{"compound": "cesium tungsten fluoride (Cs₃WF₇)", "space_group": "P4/mbm, no. 127", "method": "r2SCAN+U", "average volume of cesium atoms by Bader partitioning [Å^3]": 35.4, "average volume of tungsten atoms by Bader partitioning [Å^3]": 11.4, "average volume of fluorine atoms by Bader partitioning [Å^3]": 16.4}
{"compound": "calcium nickel rhodium antimonide (Ca₂Ni₃RhSb₄)", "space_group": "P-4m2, no. 115", "method": "r2SCAN", "volume-normalised absorption cross-section of a small spherical particle in water over 400–700 nm [μm²/μm³]": 23, "volume-normalised absorption cross-section of a small spherical particle in water over 700–1350 nm [μm²/μm³]": 7.3}
{"compound": "Ca-Ir compound Ca₅Ir₂", "space_group": "C2/c, no. 15", "method": "r2SCAN", "average volume of calcium atoms by Bader partitioning [Å^3]": 17.2, "average volume of iridium atoms by Bader partitioning [Å^3]": 52.7}
{"compound": "BaCa2F7", "space_group": "C2/m", "method": "r2SCAN", "E_hull [meV/atom]": 52, "cohesive energy of the solid [eV atom⁻¹]": 4.99, "calculated density [g/cm^3]": 4.09}